Calculations on tetragonal Mn₂AuIn intermetallic (P4/mmm, tetragonal) with PBEsol yield a V/N of 16.2 Å3/atom.

With GW (G0W0@PBE), we obtain for tetragonal SiC₃ (P4̄m2, tetragonal) (biaxially strained by +3% in the (001) plane) a calculated VBM–CBM gap of 2.59 eV.